First-principles data

[PET-OMAD-S (machine-learned potential)] Al2C6Ta7Ti (P3m1, No. 156), -1% biaxial strain in the (0001) plane: energy difference ΔE with respect to the unstrained lattice = 3.200 meV atom⁻¹, direction-averaged in-plane stress σip (positive for tension) = -4.175 GPa
[PET-OMAD-S (machine-learned potential)] Al10Co3PtRh (Pm, No. 6), +1.5% biaxial strain in the (001) plane: energy difference ΔE with respect to the unstrained lattice = 4.982 meV atom⁻¹, direction-averaged in-plane stress σip (positive for tension) = 3.318 GPa
[rev-vdW-DF2] Hf2Se6Zr (P-3m1, No. 164), +1.6% biaxial strain in the (0001) plane: energy difference ΔE with respect to the unstrained lattice = 5.471 meV atom⁻¹, direction-averaged in-plane stress σip (positive for tension) = 2.094 GPa
[DFT (PBEsol)] GeSc2Se2Te2 (Imm2, No. 44), +1% uniaxial strain along [010], other dimensions held: energy difference ΔE with respect to the unstrained lattice = 0.978 meV atom⁻¹, stress along the uniaxial loading direction (positive for tension) = 1.441 GPa
[DFT (PBEsol)] copper indium telluride (I-42d, No. 122), +1.5% biaxial strain in the (100) plane: energy difference ΔE with respect to the unstrained lattice = 2.179 meV atom⁻¹, direction-averaged in-plane stress σip (positive for tension) = 0.811 GPa
[PET-MAD-S 1.6 (machine-learned potential)] zirconium silicon sulfide (P4/nmm, No. 129), -0.8% biaxial strain in the (110) plane: energy difference ΔE with respect to the unstrained lattice = 2.038 meV atom⁻¹, direction-averaged in-plane stress σip (positive for tension) = -2.363 GPa
[GFN1-xTB (tight binding)] Al3As2P (I-4m2, No. 119), +3.6% uniaxial strain along [001], other dimensions held: energy difference ΔE with respect to the unstrained lattice = 8.029 meV atom⁻¹, stress along the uniaxial loading direction (positive for tension) = 3.267 GPa
[DFT (PBE)] FeSi-type osmium monosilicide (P2_13, No. 198), -1% biaxial strain in the (111) plane: energy difference ΔE with respect to the unstrained lattice = 4.048 meV atom⁻¹, direction-averaged in-plane stress σip (positive for tension) = -4.768 GPa
[DFT (PBE)] Al3AsSb2 (P3m1, No. 156), +3% uniaxial strain along [11-20], other dimensions held: energy difference ΔE with respect to the unstrained lattice = 7.090 meV atom⁻¹, stress along the uniaxial loading direction (positive for tension) = 2.637 GPa
[CHGNet 0.3.0 (machine-learned potential)] La2FeAlO6 (R-3), -0.75% biaxial strain in the (0001) plane (remark: not the ground state): energy difference ΔE with respect to the unstrained lattice = 1.344 meV atom⁻¹, direction-averaged in-plane stress σip (positive for tension) = -2.391 GPa
[MEAM (force field)] CoMnNi2 (Pmmm, No. 47), -2.4% uniaxial strain along [100], other dimensions held: energy difference ΔE with respect to the unstrained lattice = 6.583 meV atom⁻¹, stress along the uniaxial loading direction (positive for tension) = -8.089 GPa
[DFT (PBE)] AgCu2Pt (R-3m, No. 166), +0.8% uniaxial strain along [0001] (remark: doubtful): energy difference ΔE with respect to the unstrained lattice = 0.505 meV atom⁻¹
[MACE-MPA-0 (machine-learned potential)] Ca2Cd6SiGe (P4mm), -2.4% uniaxial strain along [001]: energy difference ΔE with respect to the unstrained lattice = 2.042 meV atom⁻¹, stress along the uniaxial loading direction (positive for tension) = -1.098 GPa
[MACE-MPA-0 (machine-learned potential)] ordered Ba0.5Ca0.5TiO3 (Pmm2, No. 25), +3% uniaxial strain along [010]: energy difference ΔE with respect to the unstrained lattice = 3.971 meV atom⁻¹, stress along the uniaxial loading direction (positive for tension) = 3.848 GPa
[PET-MAD-S 1.6+D3(BJ) (machine-learned potential)] ferroelectric orthorhombic zirconia, +1% biaxial strain in the (100) plane: energy difference ΔE with respect to the unstrained lattice = 2.859 meV atom⁻¹, direction-averaged in-plane stress σip (positive for tension) = 4.157 GPa
[PBE+D3(BJ)] TaNb2VO10 (Pm), +1.5% uniaxial strain along [100]: energy difference ΔE with respect to the unstrained lattice = 1.269 meV atom⁻¹, stress along the uniaxial loading direction (positive for tension) = 2.265 GPa
[DFT (PBE)] GeN8PbSi3Sn (Pm, No. 6), +2% biaxial strain in the (001) plane, other dimensions held: energy difference ΔE with respect to the unstrained lattice = 8.398 meV atom⁻¹, direction-averaged in-plane stress σip (positive for tension) = 5.276 GPa
[CHGNet 0.3.0 (machine-learned potential)] ordered Ga0.5Al0.5As (P3m1, No. 156), +3.6% biaxial strain in the (0001) plane, other dimensions held: energy difference ΔE with respect to the unstrained lattice = 19.36 meV atom⁻¹, direction-averaged in-plane stress σip (positive for tension) = 3.176 GPa
[DFT (PBE)] BaO6PbZr2 (P4/mmm, No. 123), +0.5% biaxial strain in the (001) plane: energy difference ΔE with respect to the unstrained lattice = 0.688 meV atom⁻¹, direction-averaged in-plane stress σip (positive for tension) = 1.593 GPa
[PET-MAD-S 1.6 (machine-learned potential)] orthorhombic tridymite (silica) (C222_1, No. 20), -2.4% biaxial strain in the (001) plane: energy difference ΔE with respect to the unstrained lattice = 4.500 meV atom⁻¹, direction-averaged in-plane stress σip (positive for tension) = -1.855 GPa
[GFN1-xTB (tight binding)] ordered Sn0.375Ge0.375Si0.25 (P3m1, No. 156), +0.5% biaxial strain in the (11-20) plane: energy difference ΔE with respect to the unstrained lattice = 0.451 meV atom⁻¹, direction-averaged in-plane stress σip (positive for tension) = 0.530 GPa
[Tersoff (force field)] ordered Si0.625Ge0.375 (P-43m, No. 215), +1.2% biaxial strain in the (111) plane: energy difference ΔE with respect to the unstrained lattice = 3.768 meV atom⁻¹, direction-averaged in-plane stress σip (positive for tension) = 2.360 GPa
[PET-OMAD-S (machine-learned potential)] TaWMo2 (P2/m), +2% biaxial strain in the (001) plane: energy difference ΔE with respect to the unstrained lattice = 13.35 meV atom⁻¹, direction-averaged in-plane stress σip (positive for tension) = 6.692 GPa
[SCAN] h-BN-type magnesium oxide, -2.4% biaxial strain in the (11-20) plane: energy difference ΔE with respect to the unstrained lattice = 8.597 meV atom⁻¹, direction-averaged in-plane stress σip (positive for tension) = -4.996 GPa
[DFT (PBE)] C8Si7Ta (R3m, No. 160), +0.8% uniaxial strain along [0001]: energy difference ΔE with respect to the unstrained lattice = 1.004 meV atom⁻¹, stress along the uniaxial loading direction (positive for tension) = 3.759 GPa
[DFT (r2SCAN)] ordered Zn0.5Cd0.5WO4 (P2, No. 3), -1.6% uniaxial strain along [100]: energy difference ΔE with respect to the unstrained lattice = 1.391 meV atom⁻¹, stress along the uniaxial loading direction (positive for tension) = -2.218 GPa
[MACE-MPA-0 (machine-learned potential)] cubic perovskite cesium lead fluoride, -0.5% uniaxial strain along [111]: energy difference ΔE with respect to the unstrained lattice = 0.056 meV atom⁻¹, stress along the uniaxial loading direction (positive for tension) = -0.154 GPa
[PET-OMat-S (machine-learned potential)] BiSbSeTe2, sheet, +1% biaxial strain in its plane: energy difference ΔE with respect to the unstrained lattice = 1.328 meV atom⁻¹, mean in-plane 2D stress (positive = tensile) = 0.650 N/m
[DFT (PBE)] barium iron tantalate (P4/mmm, No. 123), -1.5% biaxial strain in the (001) plane (remark: not the ground state; doubtful): energy difference ΔE with respect to the unstrained lattice = 6.083 meV atom⁻¹
[PET-OMAD-S (machine-learned potential)] ordered Hf0.25Ti0.75O2 (C2/m, No. 12), +3% biaxial strain in the (100) plane, other dimensions held: energy difference ΔE with respect to the unstrained lattice = 30.16 meV atom⁻¹, direction-averaged in-plane stress σip (positive for tension) = 14.06 GPa
[PET-MAD-S 1.6 (machine-learned potential)] lanthanum tritelluride, two-dimensional structure, +1% biaxial strain in its plane: energy difference ΔE with respect to the unstrained lattice = 2.509 meV atom⁻¹, mean in-plane 2D stress (positive = tensile) = 1.580 N/m
[MACE-MPA-0 (machine-learned potential)] AlInN3Y (P3m1, No. 156), -1% biaxial strain in the (0001) plane: energy difference ΔE with respect to the unstrained lattice = 2.737 meV atom⁻¹, direction-averaged in-plane stress σip (positive for tension) = -3.687 GPa